{"formula": "L12 Pt3Al", "case": "Cd_Al, 1 out of 8", "xc": "r2SCAN meta-GGA", "lattice constant a [Å]": 3.904, "mean distance from the doped site to its 12 nearest neighbours [Å]": 2.818, "change in volume per atom [%]": 1.163}
{"formula": "ScHfCuGa", "sg": "F-43m", "xc": "GGA-PBEsol", "density of states within about 0.2 eV of the Fermi level [states/eV per atom]": 0.986, "mean Fermi velocity [10⁵ m/s]": 1.977, "spin polarisation near the Fermi level [%]": -4.88, "shear modulus (Hill average) [GPa]": 44.65, "Young's modulus (Hill average) [GPa]": 118.6, "elastic constant C11 [GPa]": 146.2}
{"formula": "Cu7Al6 (10-11)", "sg": "R-3m", "case": "12.4 Å thick", "xc": "SOGGA", "density of states within about 0.2 eV of the Fermi level [states/eV per atom]": 0.286}
{"formula": "HfTiGe (001)", "sg": "I4/mmm", "case": "14.7 Å thick", "xc": "r2SCAN+SOC", "density of states within about 0.2 eV of the Fermi level [states/eV per atom]": 0.826}
{"formula": "PtSi", "sg": "I4/mcm", "case": "(101) surface, 8.0 Å film", "xc": "r2SCAN meta-GGA", "surface energy [J/m2]": 1.52}
{"formula": "KCdBiCl6", "sg": "P312", "case": "V_Cl^{0}, 27-atom cell, μi = μi(pure element)", "xc": "GGA-PBEsol", "formation energy [eV]": 2.91}
{"formula": "δ-Al3Ni2", "sg": "P-3m1", "case": "Pb_Al (11-fold site), 1 out of 18", "xc": "r2SCAN meta-GGA", "substitution energy [eV]": 1.81}
{"formula": "KSO4", "sg": "P-1", "case": "V_O^{0} (site 3 of 4), 24-atom cell, μi = μi(pure element)", "xc": "DFT-LDA", "remark": "doubtful: it includes the strain energy of another functional's geometry", "formation energy [eV]": 2.72}
{"formula": "V2AgO6", "sg": "P-1", "xc": "SevenNet-0 (machine-learned potential)", "shear modulus (Hill average) [GPa]": 15.36, "Young's modulus (Hill average) [GPa]": 38.48, "Poisson's ratio (Hill average)": 0.253, "longitudinal speed of sound in a polycrystal [km/s]": 3.480, "transverse speed of sound in a polycrystal [km/s]": 2.001, "elastic Debye temperature [K]": 270.0}
{"formula": "NbCl2BrI", "sg": "Immm", "case": "V_Br^{0}, 30-atom simulation cell", "xc": "vdW-DF-cx", "remark": "doubtful: the moment doesn't fit the electron count, so bands are partly filled on this k-mesh", "net spin moment of the cell [μB]": 1.983, "largest spin moment on one atom [μB]": 0.886}
{"formula": "NbVSb4", "sg": "Cm", "case": "W_Nb, 1 out of 6", "xc": "GGA-PBEsol", "substitution energy [eV]": 1.43}
{"formula": "Y5Ni2Sn", "sg": "Fmmm", "case": "V_Sn^{0}, 32-atom cell, μi = μi(pure element)", "xc": "MACE-MPA-0 (machine-learned potential)", "formation energy [eV]": 2.95}
{"formula": "BaAuZn2Si", "sg": "I4mm", "case": "In_Zn, 1 out of 10", "xc": "optB88-vdW", "remark": "doubtful: it includes the strain energy of another functional's geometry", "substitution energy [eV]": 0.11}
{"formula": "BaZrPd2Sb2", "sg": "P-3m1", "case": "(11-20) surface, 6.8 Å film", "xc": "r2SCAN meta-GGA", "density of states within about 0.2 eV of the Fermi level [states/eV per atom]": 0.568}
{"formula": "Zr5Sn3C", "sg": "P63/mcm", "case": "Sb_Sn, 1 out of 12", "xc": "r2SCAN+rVV10+SOC", "remark": "doubtful: it includes the strain energy of another functional's geometry", "substitution energy [eV]": -0.46}
{"formula": "Ti2VO6 (100)", "sg": "Pnnm", "case": "4.7 Å thick", "xc": "HSE12s", "remark": "doubtful: this k-mesh is coarse for a metal", "electron affinity [eV]": 4.89}
{"formula": "TiNbWAl", "sg": "P4mm", "xc": "GGA-PBEsol", "lowest optical phonon at the zone centre (negative if imaginary) [cm⁻¹]": 154.8}
{"formula": "Sr2Au4ZnAl3", "sg": "P-4m2", "case": "Ag_Au (site 2 of 3), x_Ag = 12.5%", "xc": "AM05", "density of states within about 0.4 eV of the Fermi level [states/eV per atom]": 0.509}
{"formula": "V3Cu (010)", "sg": "Cmmm", "case": "7.8 Å thick", "xc": "HSE06 hybrid DFT", "density of states within about 0.2 eV of the Fermi level [states/eV per atom]": 0.579}
{"formula": "BaGa4 (100)", "sg": "I4/mmm", "case": "9.1 Å thick", "xc": "HSE06 hybrid DFT", "theoretical band gap [eV]": 0.00}
{"formula": "Ta5Mo4Ni", "sg": "P4/mmm", "xc": "SevenNet-0 (machine-learned potential)", "lowest optical phonon at the zone centre (negative if imaginary) [cm⁻¹]": 34.82}
{"formula": "MgVN2", "sg": "R-3m", "case": "(11-20) surface, 4.3 Å film", "xc": "SCAN+rVV10", "largest spin moment on one atom [μB]": 0.788}
{"formula": "La2Ag2Sn3", "sg": "P21/m", "case": "V_Sn^{0} (6-fold site), 28-atom cell, μi = μi(pure element)", "xc": "HSE06 hybrid DFT", "remark": "doubtful: it includes the strain energy of another functional's geometry", "formation energy [eV]": 2.30}
{"formula": "Hf2InN", "sg": "R-3m", "case": "O_N, 1 out of 7", "xc": "HSE06 hybrid DFT", "remark": "doubtful: it includes the strain energy of another functional's geometry", "substitution energy [eV]": -0.48}